Simulation summary

Q: What does r2SCAN meta-GGA give for Sr₃SnS₄ (Pmmm, No. 47)?
A: The net magnetization is 0.00 μB/atom.

Q: What does r2SCAN+rVV10 give for Cd₃Te₂S (Imm2, No. 44)?
A: The net magnetization is 0.00 μB/atom.